Calculated properties

| compound | space group | case | theory | remark | result |
|---|---|---|---|---|---|
| Ge4SSeTe2 | Pm | neutral Se-on-Te antisite (site 1 of 2), under -1.5% of biaxial strain in the (010) plane (on the ordered crystal's own axes), 32-atom cell | HSE06@PBE | - | computed widest gap near the Fermi level 0.388 eV; computed gap between filled and empty levels 0.388 eV |
| GaAl4P5 | Imm2 | neutral P-on-Al antisite (site 2 of 2), 30-atom cell, from the pure elements | PBE | - | formation energy 2.98 eV |
| TiMoC2 | R-3m | (11-20) facet, 7.6 Å thick layer | LDA | - | computed band gap 0.00 eV |
| Mg4GeSiO8 | P3m1 | neutral Mg vacancy (site 2 of 2), 28-atom cell | r2SCAN | - | mean outward shift of the defect site's first shell of neighbours 0.072 Å; largest shift of a host atom 0.082 Å |
| CdCaO2 | P-4m2 | v_Ca[0], cell size N_atoms = 32 | revTPSS | - | net spin moment of the cell 2 μB; largest spin moment on one atom 0.299 μB |
| indium(II) telluride | P-6m2 | ultrathin sheet, 2-layer | PBE+D3(BJ) | - | cleavage energy 0.31 J/m2 |
| IrPdGe | P4/nmm | neutral Pd vacancy, 24-atom cell | PBE | doubtful: the average over energy may be far from the value at the Fermi level itself, and can even change the other way | density of states within about 0.4 eV of the Fermi level 0.665 states/eV per atom |
| rocksalt indium mononitride | Fm-3m | Hf_In, substitution level 1/16 | PBEsol | - | lattice constant a 4.653 Å; mean distance from the doped site to its 6 nearest neighbours 2.244 Å; change in volume per atom 0.834 % |
| lanthanum orthotantalate | Cmc2_1 | - | PBEsol | - | computed smallest direct gap 3.398 eV |
| W2SSe3 | Pmn21 | sheet, 2 layers | PET-OMAD-S+D3(BJ) (machine-learned potential) | - | cleavage energy 0.94 J/m2 |
| PbSnBr4 | - | ultrathin sheet | PBEsol | - | ionization energy 6.37 eV |
| WVO4 | Pmn2_1 | - | SCAN | - | net magnetic moment 0.35 μB/atom |